First-principles data

clean Cu(100) single-crystal surface, ordered monolayer of the phosphonic acid C18H39O3P (R-PO(OH)2 → RPO3H* + ½ H2, R = octadecyl), 3.94 molecules per nm², 1 per cell by optB88-vdW on rev-vdW-DF2 geometries (remark: this kind of calculation missed its lab check; such changes were mostly too negative; noisy by about 0.05 eV) => WF shift vs. uncoated substrate -1.45 eV